DFT results

CaPb2F6 (Immm) by N12 -> mean electronic relative permittivity 2.843, long-wavelength refractive index (mean over directions) 1.686
Cs5AgI4 (I4/mmm) by r²SCAN (remark: doubtful: differences from other cells or methods may come from unequal k-meshes, smearings or other settings) -> mean electronic relative permittivity 2.956
BaCaBiBr (R-3m) by GGA-PBEsol -> mean electronic relative permittivity 6.340, long-wavelength refractive index (mean over directions) 2.518, birefringence (extraordinary less ordinary index) -0.168
ZrTiO4 (I41md) by GGA-PBEsol -> mean electronic relative permittivity 6.364, long-wavelength refractive index (mean over directions) 2.523, birefringence (extraordinary less ordinary index) 0.176; vs measured: ZrTiO4 (Pbcn): refractive index = 2.2 (film, at 500 nm)
Rb2PdSeS (C2/m) by r²SCAN -> mean electronic relative permittivity 5.411, long-wavelength refractive index (mean over directions) 2.326
BaYF5 (P4/mmm) by HLE16 -> mean electronic relative permittivity 2.309, long-wavelength refractive index (mean over directions) 1.520, birefringence (extraordinary less ordinary index) -0.037
LaScCu2O4 (P-3m1), fixed YScCu2O4 cell by r²SCAN -> mean electronic relative permittivity 5.429, long-wavelength refractive index (mean over directions) 2.330, birefringence (extraordinary less ordinary index) -0.139
Cd4ZnS4Se (R3m), +1.2% biaxial strain parallel to (0001) by GGA-PBEsol (remark: doubtful) -> mean electronic relative permittivity 6.683, long-wavelength refractive index (mean over directions) 2.585
Rb2PdF6 (P-3m1), under 5 GPa by AM05 -> mean electronic relative permittivity 2.751, long-wavelength refractive index (mean over directions) 1.659, birefringence (extraordinary less ordinary index) -0.046
Rb2Zn2OSeS (Cm) by GGA-PBEsol -> mean electronic relative permittivity 4.653, long-wavelength refractive index (mean over directions) 2.157
KRbAl2O4 (I-4) by r²SCAN -> mean electronic relative permittivity 2.643, long-wavelength refractive index (mean over directions) 1.626, birefringence (extraordinary less ordinary index) -0.007
K2AlGaS4 (C2) by AK13 -> mean electronic relative permittivity 2.987, long-wavelength refractive index (mean over directions) 1.728
RbNaCdO2 (C2/m) by GGA-PBEsol (remark: doubtful) -> mean electronic relative permittivity 4.072, long-wavelength refractive index (mean over directions) 2.018
Al3AsSb2 (P-4m2) by GGA-PBEsol (remark: doubtful) -> mean electronic relative permittivity 11.44, mean lattice thermal conductivity at 300 K 25.23 W/(m K), lattice thermal conductivity across the c axis at 300 K 28.25 W/(m K), lattice thermal conductivity along the c axis at 300 K 19.19 W/(m K), mean lattice thermal conductivity at 300 K with a single isotope of each element 25.61 W/(m K), long-wavelength refractive index (mean over directions) 3.382
Zn5STe4 (Imm2) by GGA-PBEsol (remark: doubtful) -> mean electronic relative permittivity 8.671, mean lattice thermal conductivity at 300 K 8.362 W/(m K), mean lattice thermal conductivity at 300 K with a single isotope of each element 8.600 W/(m K), long-wavelength refractive index (mean over directions) 2.945
Cd3Zn2S5 (R3m) by GGA-PBEsol (remark: doubtful) -> mean electronic relative permittivity 6.344, long-wavelength refractive index (mean over directions) 2.519
GaInP2 (C2/m) by GGA-PBEsol (remark: doubtful) -> mean electronic relative permittivity 13.26, long-wavelength refractive index (mean over directions) 3.642
Pb3S2Se (Cmcm) by GGA-PBEsol (remark: doubtful) -> mean electronic relative permittivity 10.86, long-wavelength refractive index (mean over directions) 3.296
In2Ga4AlP7 (Imm2), +2% [100] uniaxial strain, lateral dimensions fixed by GGA-PBEsol (remark: doubtful) -> mean electronic relative permittivity 10.70, long-wavelength refractive index (mean over directions) 3.270
CaHfGeO5 (C2/c) by r²SCAN -> mean electronic relative permittivity 3.526, long-wavelength refractive index (mean over directions) 1.878
CaO (F-43m) by GGA-PBEsol -> mean electronic relative permittivity 3.339, long-wavelength refractive index (mean over directions) 1.827, birefringence (extraordinary less ordinary index) 0.000; vs measured: CaO (NaCl type, Fm-3m): refractive index = 1.84 (average over various wavelengths); CaO (rock-salt, Fm-3m): electronic permittivity = 3.3
SrCaCl2Br2 (P-1) by r²SCAN -> mean electronic relative permittivity 2.915, long-wavelength refractive index (mean over directions) 1.707
GaAsSSe3 (P1) by GGA-PBEsol (remark: doubtful) -> mean electronic relative permittivity 9.613, long-wavelength refractive index (mean over directions) 3.100
Cd6S5Se (P31m) by GGA-PBEsol (remark: doubtful) -> mean electronic relative permittivity 6.497, mean lattice thermal conductivity at 300 K 9.274 W/(m K), lattice thermal conductivity across the c axis at 300 K 8.876 W/(m K), lattice thermal conductivity along the c axis at 300 K 10.07 W/(m K), mean lattice thermal conductivity at 300 K with a single isotope of each element 9.523 W/(m K), long-wavelength refractive index (mean over directions) 2.549
Cs2SnZn2Te4 (C2/m) by GGA-PBEsol (remark: doubtful) -> mean electronic relative permittivity 8.730, long-wavelength refractive index (mean over directions) 2.955
CsMg4SbBi2 (P4/mmm) by r²SCAN (remark: doubtful) -> mean electronic relative permittivity 8.430, long-wavelength refractive index (mean over directions) 2.904
CdZnSe2 (P-4m2), +2% biaxial strain parallel to (001) by GGA-PBEsol (remark: doubtful) -> mean electronic relative permittivity 8.635, long-wavelength refractive index (mean over directions) 2.939
NaIn2GaI4 (P2/m), +1.5% [001] uniaxial strain, lateral dimensions fixed by GGA-PBEsol (remark: doubtful) -> mean electronic relative permittivity 7.068, long-wavelength refractive index (mean over directions) 2.659
CsRbIn2O4 (I-4) by GGA-PBEsol -> mean electronic relative permittivity 3.837, long-wavelength refractive index (mean over directions) 1.959, birefringence (extraordinary less ordinary index) -0.039
Co4P4Se3S (R3) by LDA+U -> mean electronic relative permittivity 19.70, long-wavelength refractive index (mean over directions) 4.439
CsRbMgCdP2 (Pmm2) by GGA-PBEsol (remark: doubtful) -> mean electronic relative permittivity 7.626, long-wavelength refractive index (mean over directions) 2.762
Ga2SeTe2 (Cc), -1% biaxial strain in the (010) plane by GGA-PBEsol (remark: doubtful) -> mean electronic relative permittivity 10.10, long-wavelength refractive index (mean over directions) 3.178